orthorhombic Ca$_{3}$ZnO$_{4}$ (Cmmm, No. 65)
functional: r²SCAN
m$_{e}$* (DOS): 0.37 m₀
effective density of states at the conduction band edge at 300 K: 5.7e+18 cm⁻³
gap to the next-higher conduction band: 1.00 eV
effective mass of a hole (m*$_{h}$): 1.8 m₀
effective hole mass for density of states calculations: 5.2 m₀
valence band effective density of states N$_{v}$ at 300 K: 3e+20 cm⁻³

IrS2Br (R-3m)
functional: r²SCAN
m$_{e}$* (DOS): 2.1 m₀
effective density of states at the conduction band edge at 300 K: 7.4e+19 cm⁻³
gap to the next-higher conduction band: 2.16 eV
effective mass of a hole (m*$_{h}$): 0.86 m₀
effective hole mass for density of states calculations: 3.3 m₀
valence band effective density of states N$_{v}$ at 300 K: 1.5e+20 cm⁻³

BaSr3Cu8(BO3)8 (P222)
functional: r²SCAN
m$_{e}$* (DOS): 7.3 m₀
effective density of states at the conduction band edge at 300 K: 4.9e+20 cm⁻³
energy offset of the next same-spin conduction band: 0.00 eV
effective mass of a hole (m*$_{h}$): 5.1 m₀
effective hole mass for density of states calculations: 6.9 m₀
valence band effective density of states N$_{v}$ at 300 K: 4.5e+20 cm⁻³

monoclinic NaPuO(PO$_{4}$) (C2/c, No. 15)
functional: r²SCAN
m$_{e}$* (DOS): 9.0 m₀
effective density of states at the conduction band edge at 300 K: 6.7e+20 cm⁻³
energy offset of the next same-spin conduction band: 0.19 eV
energy offset to the CBM of the other spin channel: 1.36 eV
effective mass of a hole (m*$_{h}$): 6.0 m₀
effective hole mass for density of states calculations: 10 m₀

monoclinic TlSb$_{3}$S$_{5}$ (P2$_{1}$/c, No. 14)
functional: r²SCAN+rVV10
m$_{e}$* (DOS): 3.2 m₀
effective density of states at the conduction band edge at 300 K: 1.4e+20 cm⁻³
gap to the next-higher conduction band: 0.00 eV
effective mass of a hole (m*$_{h}$): 1.6 m₀
effective hole mass for density of states calculations: 3.2 m₀
valence band effective density of states N$_{v}$ at 300 K: 1.4e+20 cm⁻³

hexagonal CsK$_{3}$ZnBi$_{2}$ (P6$_{3}$/mmc, No. 194)
functional: r²SCAN+rVV10
m$_{e}$* (DOS): 0.18 m₀
effective density of states at the conduction band edge at 300 K: 1.9e+18 cm⁻³
gap to the next-higher conduction band: 0.87 eV
effective mass of a hole (m*$_{h}$): 1.6 m₀
effective hole mass for density of states calculations: 5.3 m₀
valence band effective density of states N$_{v}$ at 300 K: 3.1e+20 cm⁻³

trigonal ordered Cs$_{1.5}$Rb$_{0.5}$MoO$_{4}$ (P$\bar{3}$m1, No. 164)
functional: r²SCAN
m$_{e}$* (DOS): 5.5 m₀
effective density of states at the conduction band edge at 300 K: 3.2e+20 cm⁻³
gap to the next-higher conduction band: 0.06 eV
effective mass of a hole (m*$_{h}$): 18 m₀
effective hole mass for density of states calculations: 19 m₀
valence band effective density of states N$_{v}$ at 300 K: 2.1e+21 cm⁻³

PdReCl6 (C2/m)
functional: r²SCAN+rVV10
m$_{e}$* (DOS): 5.0 m₀
effective density of states at the conduction band edge at 300 K: 2.8e+20 cm⁻³
energy offset of the next same-spin conduction band: 0.00 eV
effective mass of a hole (m*$_{h}$): 3.2 m₀
effective hole mass for density of states calculations: 5.8 m₀
valence band effective density of states N$_{v}$ at 300 K: 3.5e+20 cm⁻³

orthorhombic LiScUSe$_{4}$ (Imma, No. 74)
functional: r²SCAN+rVV10
m$_{e}$* (DOS): 7.2 m₀
effective density of states at the conduction band edge at 300 K: 4.8e+20 cm⁻³
energy offset of the next same-spin conduction band: 0.00 eV
effective mass of a hole (m*$_{h}$): 2.1 m₀
effective hole mass for density of states calculations: 2.6 m₀
valence band effective density of states N$_{v}$ at 300 K: 1e+20 cm⁻³

cubic magnesium difluoride (Pa$\bar{3}$, No. 205)
functional: r²SCAN
m$_{e}$* (DOS): 0.51 m₀
effective density of states at the conduction band edge at 300 K: 9.3e+18 cm⁻³
effective mass of a hole (m*$_{h}$): 6.7 m₀
effective hole mass for density of states calculations: 14 m₀
valence band effective density of states N$_{v}$ at 300 K: 1.3e+21 cm⁻³
energy offset between the first and second valence bands: 0.00 eV

CuCo4FeSe8 (F-43m)
functional: r²SCAN
m$_{e}$* (DOS): 13 m₀
effective density of states at the conduction band edge at 300 K: 1.2e+21 cm⁻³
energy offset of the next same-spin conduction band: 0.00 eV
effective mass of a hole (m*$_{h}$): 4.2 m₀
effective hole mass for density of states calculations: 6.5 m₀
valence band effective density of states N$_{v}$ at 300 K: 4.2e+20 cm⁻³

GdFe3(BO3)4 (R32)
functional: r²SCAN+U
m$_{e}$* (DOS): 20 m₀
effective density of states at the conduction band edge at 300 K: 2.3e+21 cm⁻³
energy offset of the next same-spin conduction band: 0.00 eV
effective mass of a hole (m*$_{h}$): 3.4 m₀
effective hole mass for density of states calculations: 3.4 m₀
valence band effective density of states N$_{v}$ at 300 K: 1.5e+20 cm⁻³

rhombohedral cadmium dibromide (R$\bar{3}$m, No. 166)
functional: r²SCAN+rVV10
m$_{e}$* (DOS): 0.29 m₀
effective density of states at the conduction band edge at 300 K: 3.8e+18 cm⁻³
gap to the next-higher conduction band: 1.04 eV
effective mass of a hole (m*$_{h}$): 2.7 m₀
effective hole mass for density of states calculations: 11 m₀
valence band effective density of states N$_{v}$ at 300 K: 9.6e+20 cm⁻³

21H-carborundum
functional: r²SCAN
m$_{e}$* (DOS): 0.91 m₀
effective density of states at the conduction band edge at 300 K: 2.2e+19 cm⁻³
gap to the next-higher conduction band: 0.37 eV
effective mass of a hole (m*$_{h}$): 1.7 m₀
effective hole mass for density of states calculations: 2.0 m₀
valence band effective density of states N$_{v}$ at 300 K: 7.2e+19 cm⁻³
measured: SiC (6H, P63mc): hole mass 1 m_e (p-type, Hall measurements)

NH4TcO4 (I41/a)
functional: r²SCAN+rVV10
m$_{e}$* (DOS): 3.3 m₀
effective density of states at the conduction band edge at 300 K: 1.5e+20 cm⁻³
gap to the next-higher conduction band: 0.00 eV
effective mass of a hole (m*$_{h}$): 6.5 m₀
effective hole mass for density of states calculations: 12 m₀
valence band effective density of states N$_{v}$ at 300 K: 9.9e+20 cm⁻³

monoclinic lead titanium oxide (Cc, No. 9)
functional: r²SCAN
m$_{e}$* (DOS): 1.1 m₀
effective density of states at the conduction band edge at 300 K: 2.8e+19 cm⁻³
gap to the next-higher conduction band: 0.30 eV
effective mass of a hole (m*$_{h}$): 2.4 m₀
effective hole mass for density of states calculations: 11 m₀
valence band effective density of states N$_{v}$ at 300 K: 8.7e+20 cm⁻³

hexagonal lithium iodate
functional: r²SCAN
m$_{e}$* (DOS): 1.6 m₀
effective density of states at the conduction band edge at 300 K: 5.3e+19 cm⁻³
gap to the next-higher conduction band: 0.83 eV
effective mass of a hole (m*$_{h}$): 6.1 m₀
effective hole mass for density of states calculations: 16 m₀
valence band effective density of states N$_{v}$ at 300 K: 1.6e+21 cm⁻³

cubic Cs$_{2}$KGdAt$_{6}$ (Fm$\bar{3}$m, No. 225)
functional: r²SCAN+rVV10
m$_{e}$* (DOS): 23 m₀
effective density of states at the conduction band edge at 300 K: 2.8e+21 cm⁻³
energy offset of the next same-spin conduction band: 0.04 eV
energy offset to the CBM of the other spin channel: 0.70 eV
effective mass of a hole (m*$_{h}$): 1.3 m₀
effective hole mass for density of states calculations: 4.8 m₀

monoclinic Rb$_{3}$TlTh$_{2}$S$_{6}$ (C2/m, No. 12)
functional: r²SCAN+rVV10
m$_{e}$* (DOS): 1.6 m₀
effective density of states at the conduction band edge at 300 K: 5.2e+19 cm⁻³
gap to the next-higher conduction band: 0.33 eV
effective mass of a hole (m*$_{h}$): 1.4 m₀
effective hole mass for density of states calculations: 1.6 m₀
valence band effective density of states N$_{v}$ at 300 K: 5e+19 cm⁻³

trigonal CsRhCdH$_{6}$ (P312, No. 149)
functional: r²SCAN
m$_{e}$* (DOS): 2.0 m₀
effective density of states at the conduction band edge at 300 K: 7.3e+19 cm⁻³
gap to the next-higher conduction band: 1.62 eV
effective mass of a hole (m*$_{h}$): 1.1 m₀
effective hole mass for density of states calculations: 1.7 m₀
valence band effective density of states N$_{v}$ at 300 K: 5.5e+19 cm⁻³

tetragonal CsKSrI$_{4}$ (I4mm, No. 107)
functional: r²SCAN+rVV10
m$_{e}$* (DOS): 0.41 m₀
effective density of states at the conduction band edge at 300 K: 6.5e+18 cm⁻³
gap to the next-higher conduction band: 0.01 eV
effective mass of a hole (m*$_{h}$): 2.8 m₀
effective hole mass for density of states calculations: 3.9 m₀
valence band effective density of states N$_{v}$ at 300 K: 2e+20 cm⁻³

monoclinic InV$_{2}$O$_{6}$ (C2, No. 5)
functional: r²SCAN+U
m$_{e}$* (DOS): 1.9 m₀
effective density of states at the conduction band edge at 300 K: 6.6e+19 cm⁻³
energy offset of the next same-spin conduction band: 0.30 eV
energy offset to the CBM of the other spin channel: 0.18 eV
effective mass of a hole (m*$_{h}$): 8.7 m₀
effective hole mass for density of states calculations: 12 m₀

cubic Fr$_{2}$NaMoF$_{6}$ (Fm$\bar{3}$m, No. 225)
functional: r²SCAN+U
m$_{e}$* (DOS): 0.25 m₀
effective density of states at the conduction band edge at 300 K: 3.1e+18 cm⁻³
energy offset of the next same-spin conduction band: 0.65 eV
energy offset to the CBM of the other spin channel: 0.23 eV
effective mass of a hole (m*$_{h}$): 24 m₀
effective hole mass for density of states calculations: 26 m₀

triclinic La$_{11}$V$_{12}$O$_{36}$ (P1, No. 1)
functional: r²SCAN+U
m$_{e}$* (DOS): 5.3 m₀
effective density of states at the conduction band edge at 300 K: 3e+20 cm⁻³
energy offset of the next same-spin conduction band: 0.06 eV
effective hole mass for density of states calculations: 10 m₀
valence band effective density of states N$_{v}$ at 300 K: 8.3e+20 cm⁻³
separation of the two highest valence bands in the VBM spin channel: 0.06 eV

rhombohedral Sr$_{3}$ScRhO$_{6}$ (R$\bar{3}$c, No. 167)
functional: r²SCAN
m$_{e}$* (DOS): 14 m₀
effective density of states at the conduction band edge at 300 K: 1.3e+21 cm⁻³
gap to the next-higher conduction band: 0.00 eV
effective mass of a hole (m*$_{h}$): 2.7 m₀
effective hole mass for density of states calculations: 2.9 m₀
valence band effective density of states N$_{v}$ at 300 K: 1.2e+20 cm⁻³

orthorhombic PrOsH$_{5}$ (Cmcm, No. 63)
functional: r²SCAN
m$_{e}$* (DOS): 3.3 m₀
effective density of states at the conduction band edge at 300 K: 1.5e+20 cm⁻³
gap to the next-higher conduction band: 0.57 eV
effective mass of a hole (m*$_{h}$): 1.5 m₀
effective hole mass for density of states calculations: 5.0 m₀
valence band effective density of states N$_{v}$ at 300 K: 2.8e+20 cm⁻³

monoclinic Rb$_{6}$HCl$_{5}$ (C2/m, No. 12)
functional: r²SCAN+rVV10
m$_{e}$* (DOS): 1.0 m₀
effective density of states at the conduction band edge at 300 K: 2.6e+19 cm⁻³
gap to the next-higher conduction band: 0.92 eV
effective mass of a hole (m*$_{h}$): 35 m₀
effective hole mass for density of states calculations: 19 m₀
valence band effective density of states N$_{v}$ at 300 K: 2e+21 cm⁻³

MgHgS2 (R-3m)
functional: r²SCAN
m$_{e}$* (DOS): 0.66 m₀
effective density of states at the conduction band edge at 300 K: 1.3e+19 cm⁻³
gap to the next-higher conduction band: 1.60 eV
effective mass of a hole (m*$_{h}$): 1.2 m₀
effective hole mass for density of states calculations: 4.4 m₀
valence band effective density of states N$_{v}$ at 300 K: 2.3e+20 cm⁻³

rhombohedral ordered Mg$_{2}$Ge$_{0.5}$Si$_{0.5}$ (R$\bar{3}$m, No. 166)
functional: r²SCAN
m$_{e}$* (DOS): 0.59 m₀
effective density of states at the conduction band edge at 300 K: 1.1e+19 cm⁻³
gap to the next-higher conduction band: 0.39 eV
effective mass of a hole (m*$_{h}$): 0.37 m₀
effective hole mass for density of states calculations: 1.8 m₀
valence band effective density of states N$_{v}$ at 300 K: 6.1e+19 cm⁻³

monoclinic MgZrS$_{3}$ (P2$_{1}$/m, No. 11)
functional: r²SCAN
m$_{e}$* (DOS): 1.4 m₀
effective density of states at the conduction band edge at 300 K: 4e+19 cm⁻³
gap to the next-higher conduction band: 0.31 eV
effective mass of a hole (m*$_{h}$): 0.87 m₀
effective hole mass for density of states calculations: 0.97 m₀
valence band effective density of states N$_{v}$ at 300 K: 2.4e+19 cm⁻³

triclinic C$_{10}$H$_{18}$BF$_{3}$NO$_{3}$PS (P$\bar{1}$, No. 2)
functional: r²SCAN+rVV10
m$_{e}$* (DOS): 9.7 m₀
effective density of states at the conduction band edge at 300 K: 7.6e+20 cm⁻³
gap to the next-higher conduction band: 0.01 eV
effective hole mass for density of states calculations: 16 m₀
valence band effective density of states N$_{v}$ at 300 K: 1.6e+21 cm⁻³
energy offset between the first and second valence bands: 0.41 eV

C12H8Cl2N4Ni (P21/c)
functional: r²SCAN+rVV10
m$_{e}$* (DOS): 4.6 m₀
effective density of states at the conduction band edge at 300 K: 2.5e+20 cm⁻³
energy offset of the next same-spin conduction band: 0.00 eV
energy offset to the CBM of the other spin channel: 0.01 eV
effective mass of a hole (m*$_{h}$): 12 m₀
effective hole mass for density of states calculations: 5.2 m₀